compound  symmetry  case  theory  result
Cu3Te2  Cmcm  on the lattice of Pd3Te2  BEEF-vdW  density of electronic states g(E) within roughly 0.2 eV on either side of the Fermi level 0.578 states/eV per atom
PbSnSTe  R3m  -  HSE06  calculated energy gap 0.47 eV